## rhombohedral ZrSc2P2H2 (space group R-3m, #166)
r2SCAN meta-GGA results
density: 3.97 g/cm^3
energy relative to the most stable decomposition products: 21 meV per atom
energy of cohesion: 4.84 eV per atom
Fermi-level density of states: 0.21 per eV per atom

## monoclinic GeIr2Se3 (space group P21, #4)
r2SCAN+rVV10 results
density: 10.81 g/cm^3
energy relative to the most stable decomposition products: 10 meV per atom
energy of cohesion: 5.01 eV per atom
Fermi-level density of states: 0.03 per eV per atom

## TlIrO3 (space group P63/mmc)
r2SCAN+rVV10 results
density: 9.69 g/cm^3
energy relative to the most stable decomposition products: 234 meV per atom
energy of cohesion: 4.39 eV per atom
Fermi-level density of states: 0.57 per eV per atom

## monoclinic MoTiHg3O2F8 (space group Pc, #7)
r2SCAN meta-GGA results
density: 5.94 g/cm^3
energy relative to the most stable decomposition products: 2 meV per atom
energy of cohesion: 4.04 eV per atom

## B2 ZnAu (space group Pm-3m, #221)
r2SCAN meta-GGA results
density: 13.96 g/cm^3
energy relative to the most stable decomposition products: 10 meV per atom
energy of cohesion: 2.67 eV per atom
Fermi-level density of states: 0.23 per eV per atom

## SrAu2Al (space group P63/mmc)
r2SCAN+rVV10 results
density: 9.09 g/cm^3
energy relative to the most stable decomposition products: 45 meV per atom
energy of cohesion: 3.99 eV per atom
Fermi-level density of states: 0.43 per eV per atom

## rhombohedral FeO2H (space group R3m, #160)
r2SCAN meta-GGA results
density: 3.94 g/cm^3
energy relative to the most stable decomposition products: 60 meV per atom
energy of cohesion: 4.56 eV per atom
experiment: FeO2H (α, goethite, Pnma): density = 4.26 g/cm³

## BaPt3Ge (space group P4mm)
r2SCAN meta-GGA results
density: 12.97 g/cm^3
energy of cohesion: 5.36 eV per atom
Fermi-level density of states: 0.20 per eV per atom

## monoclinic Cr3BiSe6 (space group C2/m, #12)
r2SCAN+rVV10 results
density: 5.90 g/cm^3
energy of cohesion: 3.70 eV per atom

## K3H (space group P-3m1)
r2SCAN+rVV10 results
density: 1.08 g/cm^3
energy relative to the most stable decomposition products: 58 meV per atom
energy of cohesion: 1.37 eV per atom
Fermi-level density of states: 0.39 per eV per atom

## RuBr2F (space group Immm)
optB86b-vdW results
density: 5.35 g/cm^3
energy relative to the most stable decomposition products: 64 meV per atom
Fermi-level density of states: 0.60 per eV per atom

## hexagonal BiMn2Sb (space group P-6m2, #187)
r2SCAN meta-GGA results
density: 7.95 g/cm^3
energy relative to the most stable decomposition products: 3 meV per atom
energy of cohesion: 2.96 eV per atom
Fermi-level density of states: 0.39 per eV per atom